We ran LAK on r2SCAN geometries on an In atom (bonded to 5 O; 3.79 Å from the defect) at an O vacancy holding one H (charge -1; as H on metal; the missing O was bonded to 2 In and 2 Zn; nearest metals Zn at 1.9 Å, In at 2.1 Å, Zn at 2.4 Å, In at 2.5 Å and Zn at 2.9 Å) in a-In-Zn-O (cation ratio In:Zn = 1:2) (remark: such values missed their lab check, which had only other elements; a learned potential made the glass; it may ionize in a larger cell; metals trap two of the electrons, and in HSE06 such forms are almost never as stable as charge +1; includes a lasting rearrangement of the glass) and found that its ¹¹⁵In nuclear quadrupole coupling constant (C_Q) is 151 MHz.
We ran DFT-r2SCAN on Pd impurity at the fcc Cu Σ9[11̄0](111)/(1̄1̄5) asymmetric tilt grain boundary (substituting for Cu 1.2 Å from the boundary plane, one solute atom per 1.00 nm²) (remark: this method missed its lab check) and found that its E_seg vs. substitutional solute in bulk Cu (E_seg < 0: segregation favored) is -0.19 eV.
When H in an interstitial position paired with Mg replacing In (Hᵢ–Mg_In) in zinc blende InP in No. 216 (charge 0, atom: P with 1 Mg at 2.45 Å and 3 In at 2.54 to 2.55 Å, 2.4 Å from the defect) is calculated with PBEsol ΔSCF on r2SCAN geometries (remark: such values missed their lab check, which had only other elements; one k-point can split like atoms by about 0.3 eV), the ΔEB(P 2p) relative to the perfect crystal is -0.28 eV.
We ran optB88-vdW//rev-vdW-DF2 on SiH₃SiHSiH₃ adsorbate on RuSi(110) in the CsCl structure, terminated by both Ru and Si, carrying 12.3 preadsorbed O per nm² (0.97 nm² cell) (remark: the same calculation in rev-vdW-DF2 missed its lab check on clean surfaces; the surface itself rearranges; the layer rearranges into a lower form than its reference; a bond is so stretched that an adsorbate may be little more than its pieces; an adsorbed state may be short-lived; the search may have missed a lower arrangement of the layer; may include a further rebuilding of the surface; the clean surface was searched harder than the layer) and found that its ΔΔE_ads vs. clean surface (positive = weaker binding) is 1.89 eV.